Task: estimate the HISS result for a (100)-oriented film of PtSnSe (≈9 Å thick, Sn → Ge substitution at the outermost Sn sites).
Answer: calculated smallest direct gap 0.645 eV